Compound  Space group  Functional  Crystallographic density D_x [g/cc]  Energy above the convex hull of competing phases [meV atom⁻¹]  D(E_F) [per eV per atom]  experiment
chromium oxide (CrO2)  I4/m  r2SCAN+U  3.98  93  0.29  CrO2 (P42/mnm): density = 4.8 g/cm³ (powder)